[GGA-PBEsol] Na2PtO2 (space group Immm), ε = +1.5% along [001], all other strain components zero: energy relative to the unstrained cell = 0.824 meV/atom, uniaxial stress, positive in tension = 1.723 GPa
[r²SCAN] BN, sheet, +1.5% biaxial strain in its plane: energy relative to the unstrained cell = 13.08 meV/atom, mean in-plane stress, positive in tension = 5.188 N/m
[LDA] wurtzite gallium phosphide (space group P6_3mc), biaxially strained by -2% in the (10-10) plane: energy relative to the unstrained cell = 10.16 meV/atom, mean in-plane stress, positive in tension = -4.068 GPa
[MACE-MPA-0 (machine-learned potential)] monoclinic rubidium molybdate, +1% uniaxial strain parallel to [100]: energy relative to the unstrained cell = 0.188 meV/atom, uniaxial stress, positive in tension = 0.273 GPa
[PBE+D3(BJ)] BaSnF4 (space group P4/nmm), +1% uniaxial strain along [110]: energy relative to the unstrained cell = 0.191 meV/atom, uniaxial stress, positive in tension = 0.368 GPa
[PBE+D3(BJ)] BiYO2Te (space group I4mm), +2.4% uniaxial strain parallel to [100]: energy relative to the unstrained cell = 4.558 meV/atom, uniaxial stress, positive in tension = 3.215 GPa
[SevenNet-0 (machine-learned potential)] Zr2Ti2VN5 (space group R-3m), +1.6% biaxial strain in the (0001) plane: energy relative to the unstrained cell = 4.826 meV/atom, mean in-plane stress, positive in tension = 4.539 GPa
[HSE03] SnSi7 (space group Pm), biaxially strained by +0.75% in the (100) plane (remark: doubtful: it includes the strain energy of another functional's geometry): energy relative to the unstrained cell = 4.022 meV/atom
[PET-MAD-S 1.6 (machine-learned potential)] BaAlSiH (space group P3m1), biaxially strained by +1% in the (0001) plane: energy relative to the unstrained cell = 1.604 meV/atom, mean in-plane stress, positive in tension = 1.204 GPa
[GGA-PBE] wurtzite gallium arsenide (space group P6_3mc), biaxially strained by -1.2% in the (0001) plane: energy relative to the unstrained cell = 3.286 meV/atom, mean in-plane stress, positive in tension = -1.894 GPa
[RPBE] molybdenum diselenide, nanosheet, biaxially strained in plane by +1%: energy relative to the unstrained cell = 2.480 meV/atom, mean in-plane stress, positive in tension = 1.209 N/m
[MACE-MPA-0 (machine-learned potential)] InGaS2, sheet, +3% uniaxial strain in its plane, at right angles to a shortest lattice vector: energy relative to the unstrained cell = 4.606 meV/atom, uniaxial stress, positive in tension = 1.552 N/m
[PET-OMat-S (machine-learned potential)] InGaSb2 (space group P3m1), +2% uniaxial strain parallel to [11-20]: energy relative to the unstrained cell = 2.105 meV/atom, uniaxial stress, positive in tension = 1.035 GPa
[Tersoff (force field)] hexagonal-diamond Ge (space group P63/mmc), +1% uniaxial strain along [11-20]: energy relative to the unstrained cell = 1.003 meV/atom, uniaxial stress, positive in tension = 1.425 GPa
[PET-MAD-S 1.6 (machine-learned potential)] Mo4IrPt3 (space group Pmm2), biaxially strained by -0.75% in the (001) plane: energy relative to the unstrained cell = 2.823 meV/atom, mean in-plane stress, positive in tension = -4.096 GPa
[GFN1-xTB (tight binding)] ScIn7N8 (space group C2/m), ε = -3% along [001], all other strain components zero: energy relative to the unstrained cell = 8.656 meV/atom, uniaxial stress, positive in tension = -8.437 GPa
[PET-OMAD-S (machine-learned potential)] MgCd2Se3 (space group P2_1), ε = +1% along [010], all other strain components zero: energy relative to the unstrained cell = 0.559 meV/atom, uniaxial stress, positive in tension = 0.657 GPa
[rigid-ion Morse (force field)] CrFeO3 (space group R-3), -1.2% uniaxial strain parallel to [0001]: energy relative to the unstrained cell = 1.103 meV/atom, uniaxial stress, positive in tension = -3.009 GPa
[r²SCAN] Na2TaNbO6 (space group R3), biaxially strained by +1.5% in the (0001) plane: energy relative to the unstrained cell = 5.506 meV/atom, mean in-plane stress, positive in tension = 4.516 GPa
[GFN1-xTB (tight binding)] tetradymite-type Bi2Se2Te, -0.8% uniaxial strain parallel to [11-20]: energy relative to the unstrained cell = 0.210 meV/atom, uniaxial stress, positive in tension = -0.304 GPa
[CHGNet 0.3.0 (machine-learned potential)] 2H delafossite copper aluminum oxide, biaxially strained by -1% in the (0001) plane: energy relative to the unstrained cell = 1.863 meV/atom, mean in-plane stress, positive in tension = -2.813 GPa
[PET-MAD-S 1.6 (machine-learned potential)] 4H-silicon carbide, biaxially strained by +0.8% in the (0001) plane: energy relative to the unstrained cell = 2.248 meV/atom, mean in-plane stress, positive in tension = 4.291 GPa
[GGA-PBEsol] PbZr3O4F6 (space group Fm-3m), biaxially strained by -0.75% in the (001) plane: energy relative to the unstrained cell = 1.262 meV/atom, mean in-plane stress, positive in tension = -1.946 GPa
[MEAM (force field)] Fe7Co (space group Im-3m), -2% uniaxial strain parallel to [110]: energy relative to the unstrained cell = 3.190 meV/atom, uniaxial stress, positive in tension = -4.267 GPa